Compound	Space group	Theory	R2SCAN gap without the coupling [eV]
LaCu₃Te₃	R-3	r²SCAN	0.86
K₆SrI₈	Fm-3m	r²SCAN	4.79